Calculations on Bi4S4BrCl3 [Pm] with PBE+D3(BJ) yield a calculated density of 6.198 g/cc, a nearest-neighbor distance averaged over all atoms of 2.738 Å, a lattice parameter a of 7.927 Å, a b lattice parameter of 4.005 Å, a unit-cell edge length c of 9.709 Å and a lattice parameter β (conventional cell) of 90.43 deg.
Calculations on Hf₂TiSnS₄Se₄ [Cm, No. 8] with PBE+D3(BJ) yield a calculated density of 5.896 g/cc, a nearest-neighbor distance averaged over all atoms of 2.524 Å, a lattice parameter a of 11.82 Å, a b lattice parameter of 7.321 Å, a unit-cell edge length c of 8.634 Å and a lattice parameter β (conventional cell) of 133.1 deg.
With PBE, we obtain for Ru₂CoCuAl₈ [P4/mmm, No. 123] a calculated density of 4.545 g/cc, a nearest-neighbor distance averaged over all atoms of 2.480 Å, a lattice parameter a of 6.002 Å, a unit-cell edge length c of 5.481 Å, an average distance between Cu and its 10 nearest neighbours of 2.624 Å and an average distance between Co and its 10 nearest neighbours of 2.514 Å.
Calculations on LaAlO3 [Imma] with PBEsol yield a calculated density of 6.580 g/cc, a nearest-neighbor distance averaged over all atoms of 2.010 Å, a lattice parameter a of 5.340 Å, a b lattice parameter of 7.540 Å, a unit-cell edge length c of 5.363 Å and an average distance between Al and its 6 nearest neighbours of 1.900 Å. Measurements on LaAlO3 (rhombohedral perovskite, R-3c) find a density of 6.51 g/cm³.
With r²SCAN, we obtain for AlInGaPSb₂ [C222₁, No. 20] a calculated density of 4.846 g/cc, a nearest-neighbor distance averaged over all atoms of 2.566 Å, a lattice parameter a of 6.068 Å, a b lattice parameter of 18.12 Å, a unit-cell edge length c of 6.057 Å and an average distance between In and its 4 nearest neighbours of 2.706 Å.
Calculations on TaNbAs₂O₁₀ [Pmc2₁, No. 26] with PBE yield a calculated density of 4.249 g/cc, a nearest-neighbor distance averaged over all atoms of 1.758 Å, a lattice parameter a of 5.568 Å, a b lattice parameter of 6.947 Å, a unit-cell edge length c of 11.79 Å and an average distance between Ta and its 6 nearest neighbours of 1.980 Å.
Calculations on Y₆Cd₂AlGaS₁₄ [P3, No. 143] with PBEsol yield a calculated density of 4.412 g/cc, a nearest-neighbor distance averaged over all atoms of 2.491 Å, a lattice parameter a of 9.579 Å, a unit-cell edge length c of 6.175 Å, an average distance between Al and its 4 nearest neighbours of 2.254 Å and an average distance between Ga and its 4 nearest neighbours of 2.272 Å.
With r²SCAN, we obtain for Ga6As5N [P31m] a calculated density of 5.481 g/cc, a nearest-neighbor distance averaged over all atoms of 2.242 Å, a lattice parameter a of 6.675 Å, a unit-cell edge length c of 6.335 Å, an average distance between N and its 4 nearest neighbours of 2.008 Å and an average distance between As and its 4 nearest neighbours of 2.451 Å.
Calculations on Cr2TaNbO8 [Imm2] with PBEsol yield a calculated density of 6.534 g/cc, a nearest-neighbor distance averaged over all atoms of 1.935 Å, a lattice parameter a of 6.568 Å, a b lattice parameter of 6.577 Å, a unit-cell edge length c of 5.952 Å and an average distance between Ta and its 6 nearest neighbours of 1.987 Å.
With PBE, we obtain for K₂Ba₃Sr₂Ca [R3m, No. 160] a calculated density of 2.428 g/cc, a nearest-neighbor distance averaged over all atoms of 4.203 Å, a lattice parameter a of 6.988 Å, a unit-cell edge length c of 34.23 Å, an average distance between Sr and its 8 nearest neighbours of 4.280 Å and an average distance between Ca and its 8 nearest neighbours of 4.235 Å.
Calculations on In2Al3B3N8 [Pm] with PBEsol yield a calculated density of 4.896 g/cc, a nearest-neighbor distance averaged over all atoms of 1.727 Å, a lattice parameter a of 5.385 Å, a b lattice parameter of 2.965 Å, a unit-cell edge length c of 9.664 Å and a lattice parameter β (conventional cell) of 90.05 deg.
Calculations on Fe₃CoB₄ [Pmn2₁, No. 31] with PBEsol yield a calculated density of 7.283 g/cc, a nearest-neighbor distance averaged over all atoms of 1.951 Å, a lattice parameter a of 2.963 Å, a b lattice parameter of 10.55 Å, a unit-cell edge length c of 3.933 Å and an average distance between Co and its 7 nearest neighbours of 2.097 Å.